Computed values

Task: estimate the rev-vdW-DF2 result for MoO2Br2 adsorbed on Mo(321) (remark: some starts fell apart, so it may be short-lived).
Answer: shortest Mo_ads–Mo_surf distance 2.59 Å, shortest Br–Mo bond length between adsorbate and surface 2.66 Å, shortest O–Mo bond length between adsorbate and surface 1.96 Å, r_max(Mo–Br), adsorbate-internal bonds 2.70 Å and r_max(Mo–O), adsorbate-internal bonds 2.08 Å